DFT results

crystal  space group  case  functional  remark  result  experiment
SrAl₂Te₄  -  (100)-oriented film, ~12 Å thick, indexed on the ordered crystal's axes, outermost Te replaced by S  HSEsol  -  calculated energy band gap 2.76 eV  -
Zr₆B₂CS₃  P1̄  Cl_S defect (site 1 of 2), 1/9 substitution  HSE  -  electronic DOS in a window of about ±0.4 eV centered on the Fermi energy 0.262 states/eV per atom  -
BaMg₆Ag₃Au  P6̄m2  -  vdW-DF3-opt1  doubtful: it includes the strain energy of another functional's geometry  formation enthalpy -0.32 eV/atom  -
Nb₄AlC₂As  P6̄m2  neutral V_Nb defect (site 1 of 2), pure-element reservoirs, 32-atom supercell  rev-vdW-DF2  doubtful: it includes the strain energy of another functional's geometry  formation energy 3.23 eV  -
CoNi₆Cu  P4/mmm  -  r2SCAN+rVV10  -  electronic DOS in a window of about ±0.4 eV centered on the Fermi energy 0.980 states/eV per atom; spin polarization around the Fermi energy -70.23 %; maximum spin magnetic moment on a single atom 2.055 μB  -
Ni3PtPd3Al  C2/c  -  HSEsol  doubtful  net spin moment 0.40 μB/atom  -
Mg₄TiPt₅  P4/mmm  -  v2-sregTM  -  electronic DOS in a window of about ±0.2 eV centered on the Fermi energy 0.455 states/eV per atom  -
Ga6Al2NP7  Pm  neutral Ga vacancy (site 6 of 6), 32-atom cell  rMS-RPBEl  -  calculated maximum gap around the Fermi energy 0.857 eV; calculated E_LUMO − E_HOMO 0.000 eV  -
CaNi2O5  Pmmn  Pt substituting for Ni, 1 in 8  GGA-PBEsol  -  electronic DOS in a window of about ±0.4 eV centered on the Fermi energy 0.528 states/eV per atom; spin polarization around the Fermi energy -11.82 %; total spin moment per cell 5.32 μB; maximum spin magnetic moment on a single atom 0.628 μB  -
Ga₂Al₅P₇  Imm2  neutral V_Al defect (site 3 of 3), pure-element reservoirs, 28-atom supercell  LDA  doubtful: it includes the strain energy of another functional's geometry  formation energy 5.28 eV  -
Sc₆Al₂CN  Fm3̄m  neutral Sc_Al defect, pure-element reservoirs, 40-atom supercell  LDA  doubtful: it includes the strain energy of another functional's geometry  formation energy 3.09 eV  -
Ca₂Au₂Mg₃ZnGa₂  C2  -  r²SCAN  doubtful: the cell and its end members may not have kept one structure  mixing enthalpy with respect to I4mm CaAuZn₂Ga and I4mm CaAuMg₂Ga -8.700 meV per atom  -
LaYAgZn  P4mm  Sr_Y defect, 1/8 substitution  GGA-PBEsol  -  electronic DOS in a window of about ±0.4 eV centered on the Fermi energy 0.901 states/eV per atom  -
NbCo₂Al₃(110) slab  P4/mmm  t_film = 8.0 Å  r²SCAN  -  E_surf 2.27 J m⁻²  -
KNaSrCaBr₆  R3  -  LDA  -  calculated energy band gap 4.36 eV  -
LaZnNiGe₂(100) slab  I4̄m2  t_film = 8.3 Å  r2SCAN+rVV10  -  electronic DOS in a window of about ±0.2 eV centered on the Fermi energy 0.528 states/eV per atom  -
CeRh₂Sn₂(100) slab  P4/nmm  t_film = 4.4 Å  r2SCAN+SOC  doubtful: it includes the strain energy of another functional's geometry  E_surf 0.96 J m⁻²  -
In₇N₂P₃As₂  Cm  Sn_As defect (site 1 of 2), 25% Sn substitution  GGA-PBEsol  doubtful  total spin moment per cell 0.230 μB; maximum spin magnetic moment on a single atom 0.060 μB  -
Pb₂TeO₅  C2/m  -  GGA-PBEsol  -  formation enthalpy -1.03 eV/atom  -
Ca₂ZrPbO₆  R3  Se_O defect (site 1 of 2), 1/24 substitution  r²SCAN  -  substitution energy E_sub 4.53 eV  -
V₂MoS₆  C2/m  two-dimensional (2D) nanosheet, 1-layer  LDA  -  WF 5.91 eV  -
CuTa₂O₆(100) slab  P1̄  t_film = 10.9 Å  HSE  not the ground state  calculated energy band gap 3.34 eV  bulk CuTa2O6 (phase not stated): band gap = 2.4 eV
Mn₄IrCoSi₂  P4̄m2  Rh_Ir defect, 1/4 substitution  r²SCAN  doubtful  substitution energy E_sub -0.18 eV  -
MgScHf  P4/nmm  -  GGA-PBEsol  -  softest optical mode frequency at q = 0 (negative if unstable) 64.65 1/cm  -